DFT results

Compound  System  Method  Result
gaseous P(NMe2)2  -  ωB97M-V//PBE0-D3(BJ)  ground-state multiplicity 2
gaseous Cr(acac)⁺  cation of: (acetylacetonato)chromium  ωB97M-V//ωB97X-D3(BJ)  ground-state spin multiplicity (2S + 1) 5